At the r2SCAN level, an O atom (bonded to 3 In; 2.78 Å from the defect) at an O vacancy holding one H (charge -1; as H on metal; the missing O was bonded to 3 In and 1 Ga; nearest metals Ga at 1.9 Å, In at 2.6 Å, In at 2.7 Å, In at 3.1 Å and Ga at 3.2 Å) in amorphous InGaZnO4 with a low mass density of 5.53 g cm⁻³ (remark: such values missed their lab check; a learned potential made the glass; metals trap two of the electrons, and in HSE06 such forms are almost never as stable as charge +1; includes a lasting rearrangement of the glass) shows a C_Q(¹⁷O) of 4.66 MHz and a ηQ of 0.63.